According to PBEsol, for the best-conducting or the mean polarisation, Pd2Cu2Zn3Sn2 (space group R-3m) (wavelength: 800, thickness: 10) has a lowest plasmon energy ħω_p (highest-conductivity or averaged polarization) of 12.97 eV. According to r²SCAN, for the best-conducting or the mean polarisation, BaPd2Sb2 (space group I4/mmm) has a lowest plasmon energy ħω_p (highest-conductivity or averaged polarization) of 11.37 eV. According to r²SCAN, for the best-conducting or the mean polarisation, Cs4CdC16 (space group P-3m1) has a lowest plasmon energy ħω_p (highest-conductivity or averaged polarization) of 2.09 eV. At the r²SCAN, for the best-conducting or the mean polarisation level, LiZr2N2Br2 (space group R-3m) shows a lowest plasmon energy ħω_p (highest-conductivity or averaged polarization) of 1.82 eV. At the r²SCAN, for the best-conducting or the mean polarisation level, full-Heusler Fe2VSi (remark: above a zero of ε1 at 0.70 eV that is too damped to count) shows a lowest plasmon energy ħω_p (highest-conductivity or averaged polarization) of 21.76 eV. According to r²SCAN, for the best-conducting or the mean polarisation, LiSn (space group P2/m) has a lowest plasmon energy ħω_p (highest-conductivity or averaged polarization) of 13.18 eV. According to PBEsol, for the best-conducting or the mean polarisation, TaVC2 (space group R-3m) (wavelength: 633, thickness: 10) (remark: above a zero of ε1 at 1.74 eV that is too damped to count) has a lowest plasmon energy ħω_p (highest-conductivity or averaged polarization) of 23.38 eV. According to r²SCAN, for the best-conducting or the mean polarisation, ZrCuGeP (space group P4/nmm) (wavelength: 633, thickness: 10) has a lowest plasmon energy ħω_p (highest-conductivity or averaged polarization) of 18.46 eV. At the r²SCAN, for the best-conducting or the mean polarisation level, PbCu2Te3 (space group P2_1/m) shows a lowest plasmon energy ħω_p (highest-conductivity or averaged polarization) of 15.78 eV. According to r²SCAN+rVV10, for the best-conducting or the mean polarisation, BaMg2In2 (space group I4/mmm) (remark: above a zero of ε1 at 1.39 eV that is too damped to count) has a lowest plasmon energy ħω_p (highest-conductivity or averaged polarization) of 10.32 eV. According to r²SCAN, for the best-conducting or the mean polarisation, NiAs-type TiAs has a lowest plasmon energy ħω_p (highest-conductivity or averaged polarization) of 19.81 eV. At the r²SCAN, for the best-conducting or the mean polarisation level, ThRu2Al (space group Fm-3m) shows a lowest plasmon energy ħω_p (highest-conductivity or averaged polarization) of 15.65 eV.